r2SCAN on HSE06 geometries run on zinc-blende GaP (F-43m), vacancy of Ga next to interstitial H, charge 0, spin 1, about C3v symmetry, nucleus: P with 4 Ga at 2.36 to 2.38 Å, 3.91 Å from the atom with the most spin, mean of 6 alike (remark: the isotropic part lacks core polarization) finished: ³¹P isotropic hyperfine interaction a_iso = 17.9 MHz, dipolar ³¹P hyperfine coupling T (A∥ = A_iso + 2T) = 8.78 MHz
DFT-HSE06 run on zinc-blende InP, pair made of substitutional Si on the In site and a P-on-In antisite (Si_{In}–P_{In}), charge +2, spin 1/2, about Cs symmetry, nucleus: P with 1 Si at 2.28 Å and 2 In at 2.62 Å, with the most spin (remark: the isotropic part lacks core polarization) finished: ³¹P isotropic hyperfine interaction a_iso = 755 MHz, dipolar ³¹P hyperfine coupling T (A∥ = A_iso + 2T) = 120 MHz
r2SCAN on HSE06 geometries run on zircon-type HfSiO4, pair made of substitutional P on the Si site and substitutional La on the Hf site (P_{Si}–La_{Hf}), charge -1, spin 1/2, about C1 symmetry, nucleus: P with 4 O at 1.58 to 1.68 Å, part of the defect and with the most spin (remark: this charge is never the stable one; the isotropic part lacks core polarization) finished: ³¹P isotropic hyperfine interaction a_iso = 2774 MHz, dipolar ³¹P hyperfine coupling T (A∥ = A_iso + 2T) = 134 MHz